{"compound": "BaMg2La", "space_group": "Fm-3m", "method": "r2SCAN", "elastic constant C44 [GPa]": 26.02, "Poisson's ratio (Hill average)": 0.253, "longitudinal speed of sound in a polycrystal [km/s]": 3.402, "transverse speed of sound in a polycrystal [km/s]": 1.957, "elastic Debye temperature [K]": 195.8}
{"compound": "TaRe2S4Se2", "space_group": "P3m1", "method": "r2SCAN", "density of states within about 0.2 eV of the Fermi level [states/eV per atom]": 0.661}
{"compound": "VCrB2", "space_group": "Cm", "method": "SevenNet-0 (machine-learned potential)", "bulk modulus [GPa]": 289}
{"compound": "Ti5MoCu4", "space_group": "P4/mmm", "system": "on the lattice of Ti5MoRu4", "method": "vdW-DF-C09", "theoretical band gap [eV]": 0.0}
{"compound": "Re3Si", "space_group": "Fm-3m", "method": "optB86b-vdW", "formation energy [eV per atom]": 0.2, "measured": "Re3Si (phase not stated): formation enthalpy = -52.72 kJ/mol, or -0.1366 eV/atom"}
{"compound": "RbMnSe2", "space_group": "C2/c", "method": "PBEsol", "magnetic moment [μB per atom]": 0.0}
{"compound": "SbNiF6", "space_group": "R-3", "system": "at 1.5 GPa", "method": "LDA (VWN)", "magnetic moment [μB per atom]": 0.2}
{"compound": "ordered Ga0.2Al0.8As0.4Sb0.6", "space_group": "I-4m2", "system": "-1.5% biaxial strain in the (001) plane, other dimensions held", "method": "HSE06", "mean distance to the nearest neighbour [Å]": 2.548, "shortest distance from As to its first shell of neighbours [Å]": 2.478, "longest distance from As to its first shell of neighbours [Å]": 2.487}
{"compound": "CsLiCdF6", "space_group": "P-31c", "method": "LDA", "remark": "doubtful: it includes the strain energy of another functional's geometry", "formation energy [eV per atom]": -2.1}
{"compound": "ScP", "space_group": "Fm-3m", "system": "on the lattice of GaP", "method": "TPSS", "density of states within about 0.2 eV of the Fermi level [states/eV per atom]": 0.125}
{"compound": "ordered PbS0.25Se0.5Te0.25", "space_group": "F222", "method": "mBJ", "remark": "doubtful", "extinction coefficient at 589 nm": 1.287}
{"compound": "Zn2InSb2", "space_group": "I4/mmm", "system": "-2.4% biaxial strain in the (110) plane", "method": "HSE12s", "theoretical band gap [eV]": 0.0}
{"compound": "ordered Mg0.25Cd0.5Hg0.25S0.25Te0.75", "space_group": "Pm", "method": "r2SCAN", "mean distance from the Cd site to its first shell of neighbours [Å]": 2.748}
{"compound": "SrCaIrPtSn4", "space_group": "Amm2", "method": "PET-OMat-S (machine-learned potential)", "volume [Å³ per atom]": 24}
{"compound": "YAu4In", "space_group": "Cmmm", "method": "rMS-RPBEl", "theoretical band gap [eV]": 0.0}
{"compound": "Ca3Mg2Cu2As4", "space_group": "P-3m1", "method": "optB88-vdW", "formation energy [eV per atom]": -0.9}
{"compound": "ordered Cd0.2Mg0.2Zn0.6O", "space_group": "P1", "system": "+2.4% uniaxial strain along [010], other dimensions held", "method": "r2SCAN", "energy relative to the unstrained cell [meV/atom]": 4.363, "uniaxial stress, positive in tension [GPa]": 4.679}
{"compound": "ordered Cs0.4Na0.2Li0.4Br", "space_group": "P1", "system": "+3% uniaxial strain along [100], other dimensions held", "method": "PBEsol", "hole mass (harmonic mean over directions) [m_e]": 1.829, "energy relative to the unstrained cell [meV/atom]": 0.901, "uniaxial stress, positive in tension [GPa]": 0.325}
{"compound": "La2FeAlO6", "space_group": "P4/mmm", "method": "r²SCAN+SOC", "magnetic moment [μB per atom]": 0.5}
{"compound": "Eu3HgSTe3", "space_group": "R3m", "method": "HSEsol", "magnetic moment [μB per atom]": 2.6}
{"compound": "PbHg3Te4", "space_group": "Amm2", "method": "PET-OMat-S (machine-learned potential)", "volume [Å³ per atom]": 40}
{"compound": "Ba2HfBiO6", "space_group": "P-1", "method": "PBEsol", "volume [Å³ per atom]": 15}
{"compound": "Cd2RhAl3", "space_group": "R-3m", "system": "at 10 GPa", "method": "PBEsol", "density of states within about 0.2 eV of the Fermi level [states/eV per atom]": 0.286, "shear modulus (Hill average) [GPa]": 62.61, "Young's modulus (Hill average) [GPa]": 164.9, "elastic constant C11 [GPa]": 218.4, "elastic constant C12 [GPa]": 88.53, "elastic constant C13 [GPa]": 118.7}
{"compound": "ordered SnHg0.5Zn0.5S2", "space_group": "R3m", "method": "MACE-MPA-0 (machine-learned potential)", "remark": "without LO-TO splitting", "highest zone-center phonon [cm⁻¹]": 291}